Simulation summary

Formula & Space group & System & Functional & Remark & Result \\
\hline
the reaction CHNH2* → CHNH* + H* on Ru/Si-terminated CsCl-type RuSi(110) & - & - & r²SCAN+rVV10//rev-vdW-DF2 & the same calculation in rev-vdW-DF2 missed its lab check & activation barrier relative to the adsorbed reactant 1.25 eV \\
reaction Rh(MeCp)(chd)* → Rh(cyclo[CH2CHCHCHCHCH])(MeCp)* + H* on Rh(111) & - & chd: 1,3-cyclohexadiene & optB88-vdW//rev-vdW-DF2 & the same calculation in rev-vdW-DF2 missed its lab check & activation barrier relative to the adsorbed reactant 0.74 eV; apparent activation barrier, referenced to the gas-phase reactant -0.63 eV \\
AgTaO$_3$ (perovskite) & - & stress-free, space group R-3c, pseudocubic axes a ≤ b ≤ c & PBEsol & - & lattice parameter along the a axis 3.912 Å; b lattice parameter 3.912 Å; c-axis length 3.912 Å; V/Z 59.84 Å³ \\
CuI* → Cu* + I* on Al-terminated θ-CuAl$_2$(001) & - & - & r²SCAN+rVV10//rev-vdW-DF2 & the same calculation in rev-vdW-DF2 missed its lab check; the saddle has no imaginary mode on a rigid slab; the surface itself rearranges & activation barrier relative to the adsorbed reactant 0.12 eV; apparent activation barrier, referenced to the gas-phase reactant -3.39 eV \\
an adlayer of atomic N on N-terminated ε-TaN(10-11) & - & 1.12 nm² cell & RPBE//rev-vdW-DF2 & not checked against measurements; the surface itself rearranges; a forced packing, past saturation & ΔE$_f$ per adsorbate at 11.6 nm^-2 vs. N$_2$(g), mean 0.86 eV \\
low-density amorphous structure of InGaZnO$_4$ at 5.24 grams per cubic centimetre & - & O atom (bonded to 3 In and 1 Zn; to 2 In and 2 Zn without the defect; 2.54 Å from the defect) at an O vacancy holding one H (charge -1; as H on metal; the missing O was bonded to 2 In and 1 Zn; nearest metals In at 1.6 Å, In at 1.8 Å, Zn at 2.2 Å, Zn at 2.6 Å and In at 3.4 Å) & HSE06 on r²SCAN geometries & such values missed their lab check; a learned potential made the glass; metals trap two of the electrons, and in HSE06 such forms are almost never as stable as charge +1 & electric quadrupole coupling constant C_Q of the O-17 nucleus 1.91 MHz \\
(0001)-oriented wurtzite AlN between shorted (111)-oriented aluminum electrodes & - & 6 cation planes thick, fcc Al strained to fit the film, abrupt single-domain model & r²SCAN+rVV10 & the same calculation in HSE06 missed its lab check; the film is so thin that its interfaces distort its middle; an electrode reconstructed & Φ$_n$ (P pointing away from the interface) 2.26 eV; φ$_{Bn}$ at the interface where P points from the film into the electrode 2.36 eV; Schottky barrier for holes Φ$_{Bp}$ (P away from the contact) 2.67 eV; hole Schottky barrier height with polarization pointing toward the interface 2.57 eV \\
Mo(110) (clean) vs. a-SiO$_2$ (4.1 OH nm⁻²) & - & initial uptake of Mo(CO)6 after the inhibitor aniline (100 Pa; a full layer wherever it stays), precursor at 10 Pa & transition-state theory on r²SCAN+rVV10 (no better than guessing on published processes) & this method missed its lab check on sticking probabilities; first steps on ideal surfaces, not a film's selectivity; one patch of a glass that a learned potential made; the slab has a lower form; this approach missed its lab check on selectivity; uptake on Mo(110) may be too low & log10[uptake rate on Mo(110) / uptake rate on SiO$_2$] at 150 °C -6.8; log10[uptake rate on Mo(110) / uptake rate on SiO$_2$] at 250 °C -6.1; log10[uptake rate on Mo(110) / uptake rate on SiO$_2$] at 350 °C -5.7 \\
1T-HfS$_2$ & P$\bar{3}$m1 & Na$_{i}$ & r²SCAN+rVV10 & - & minimum Na–S interatomic distance in charge state +1 2.65 Å \\
alpha-Al$_2$O$_3$ & - & Mo$_{Al}$ & DD-RSH-CAM & less sure for a partly filled d or f shell; the host's gap may be too wide & ε(3+/2+) − E$_v$ 2.25 eV; E$_c$ − ε(3+/2+) 7.73 eV; ε(2+/+) − E$_v$ 3.13 eV; E$_c$ − ε(2+/+) 6.85 eV; ε(+/0) − E$_v$ 4.41 eV; E$_c$ − ε(+/0) 5.57 eV \\
a-InZnO (In:Zn = 1:2) & - & O atom (bonded to 2 In and 2 Zn; 2.60 Å from the defect) at an O vacancy (charge +2; the missing O was bonded to 4 In; nearest metals In at 2.1 Å, In at 2.2 Å, In at 2.4 Å, In at 2.8 Å and Zn at 3.0 Å) & LAK on r²SCAN geometries & such values missed their lab check; a learned potential made the glass; includes a lasting rearrangement of the glass & electric quadrupole coupling constant C_Q of the O-17 nucleus -3.37 MHz \\
EtNH2 adsorbed on amorphous HfO2 with 6.7 OH per nm² & - & coverage 0.84 per nm², intact & r²SCAN+rVV10 & one small patch, and a learned potential made the glass & substrate deformation energy E$_{def}$,sub 0.22 eV; energy cost of distorting the adsorbate from its free geometry to its adsorbed geometry 0.03 eV; interaction term of the adsorption energy, with adsorbate and surface in their deformed geometries -1.60 eV; nonlocal dispersion component of E$_{ads}$ -0.38 eV \\
non-crystalline In$_2$O$_3$ & - & O atom (bonded to 4 In at 2.19 to 2.40 Å), defect-free, quenched sample 2 & r2SCAN & such values missed their lab check; a learned potential made the glass & electric quadrupole coupling constant C_Q of the O-17 nucleus 2.47 MHz; EFG asymmetry parameter η 0.31 \\
gaseous SiCl3(OCH2CF3) & - & name: trichloro(2,2,2-trifluoroethoxy)silane & PBE0-D3(BJ)//ωB97X-D3(BJ) & not checked against measurements & vertical ionisation energy (VIE) 11.39 eV; AIE 10.76 eV; AEA 0.80 eV; vertical electron detachment energy of the anion 2.97 eV \\
w-AlN & - & (Be$_{Al}$–Va$_{Al}$) defect complex, net spin 2 μB at charge +2 and 1 μB at charge +1 & HISS & the same atoms are lower as another defect; such values missed their lab check & emission FWHM at 0 K for electron capture in charge state +2 0.59 eV \\
beta-Si$_3$N$_4$ & - & Ge$_{N}$, in its lowest form at each charge & HSE06 & not checked against measurements & ΔV$_{rel}$ (q = +3, E$_F$ = E$_V$) 3.5 Å³; charge-state +3 relaxation volume, Fermi level pinned to the conduction band edge 10.1 Å³; rate of change of the formation energy with equibiaxial tensile strain in (001), charge +3, Fermi level at the top of the valence band -303 meV/%; strain derivative of the defect formation energy for uniaxial stress along [100] (tensile strain positive), charge state +3, E$_F$ at the VBM, minimum over defect orientations -136 meV/%; max ∂E$_{form}$/∂ε for [100] uniaxial stress, tension positive, maximum taken over orientations, charge state q = +3, ε$_F$ = VBM -25 meV/% \\
amorphous TiO2 with 4.1 OH per nm² & - & reaction O-H* + HfCp2Cl2 → O-Hf(C5H5)Cl2* + CpH (with further changes of bonds; HfCp2Cl2 = dichlorobis(cyclopentadienyl)hafnium), 1.46 nm² cell & ωB97M-V//r²SCAN+rVV10 & not checked against measurements; one patch of a glass that a learned potential made & ΔE$_{rxn}$ (separated reactants → adsorbed products) -1.06 eV \\
a shorted capacitor of tetragonal (P4mm) PbTiO3 (001) between SrO-ended SrRuO3(001) electrodes & - & 17 cation planes thick, ending in TiO2, cubic perovskite SrRuO3 strained to fit the film, abrupt single-domain model, with Hf in place of all the outermost cations at its top interface, polarized away from the top interface & PBEsol on r²SCAN+rVV10 geometries & the same calculation in HSE06 missed its lab check; sensitive to spin; carriers spilled into the film in r2SCAN+rVV10, so barriers and fields reflect a pinned band edge, not the interface & Φ$_n$ (P pointing away from the interface) 0.76 eV; φ$_{Bn}$ at the interface where P points from the film into the electrode -0.34 eV; Schottky barrier for holes Φ$_{Bp}$ (P away from the contact) 0.86 eV; hole Schottky barrier height with polarization pointing toward the interface 1.97 eV \\
reaction Ti(SiH$_3$)$_4$(g) + e⁻ → Ti(SiH$_3$)$_3$⁺(g, rearranged) + SiH$_3$(g) + 2e⁻ & - & - & ωB97M-V//ωB97X-D3(BJ) & not checked against measurements; unsure, as CCSD(T) disagrees & thermodynamic threshold energy at 0 K 7.10 eV \\
aqueous cleavage of the Si-O bond of Si(OH)-O at a corner of the cube Si8O12, whose other corners bear H (a cluster model of SiO2) by water & - & 3 further explicit waters, in pure water, associative path & PBE0-D3(BJ)/SMD//B3LYP-D4 & this method missed its lab check & reactant-complex free energy at 25 °C, referenced to the free reactants 9.3 kJ mol⁻¹; ΔG of TS1 for Si-O bond formation at 25 °C with respect to the separate reactants 61.9 kJ mol⁻¹; ΔG of the adduct intermediate with respect to the separate reactants at 25 °C 59.6 kJ mol⁻¹; G(TS2) − ΣG(isolated reactants) for Si–O bond breaking with 4 H transfers at 25 °C 97.4 kJ mol⁻¹; ΔG$_{PC}$ relative to isolated reactants (T = 25 °C) 13.3 kJ mol⁻¹ \\
nickel–selenium neutral-atom pair in isolation & - & lowest electronic state found, spin-unrestricted & scalar-relativistic PBE0 & unlike r2SCAN's & N↑ − N↓ at 0.5 Å separation 2 \\
CHCHCHC(ads) → CHCHC(ads) + CH(ads) on mixed-terminated (Co/Si) CoSi(100) & - & - & optB88-vdW//rev-vdW-DF2 & the same calculation in rev-vdW-DF2 missed its lab check & activation barrier relative to the adsorbed reactant 1.45 eV \\
5-layer stack of BN in Ab Ba Cb Ba Ab stacking & - & sites lettered from the bottom, anions in capitals & rev-vdW-DF2 & not checked against measurements & absolute VBM position (referenced to the vacuum above) -5.950 eV; CBM energy referenced to the top-surface vacuum level -1.770 eV \\
a-InGaZnO (In:Ga:Zn = 1:3:6) & - & O atom (bonded to 1 Ga and 2 Zn; 3.46 Å from the defect) at an O vacancy (charge 0; the missing O was bonded to 2 Ga and 1 Zn; nearest metals Ga at 1.3 Å, Ga at 1.7 Å, Zn at 2.3 Å, Ga at 3.1 Å and Zn at 3.1 Å) & r2SCAN & not checked against measurements; a learned potential made the glass; with the core hole its sign may differ & ΔE$_B$(O 1s, initial state) with respect to the pristine-film O average -0.27 eV; initial-state O 1s core-level binding energy shift relative to the same atom in the defect-free structure -0.15 eV \\